Simulation summary

We ran PBE on a freestanding sheet of Nb2O6Ta and found that its mean distance to the nearest neighbour is 2.010 Å, its height between the outermost atoms is 2.495 Å, its lattice constant a is 3.099 Å, its lattice constant b is 15.88 Å and its mean distance from the O site to its 3 nearest neighbours is 2.086 Å. We ran PBEsol on a freestanding sheet of Hf3S8Sn (on the lattice of SnPt3S8) and found that its mean distance to the nearest neighbour is 2.530 Å, its height between the outermost atoms is 2.983 Å and its mean distance from the Hf site to its 6 nearest neighbours is 2.529 Å.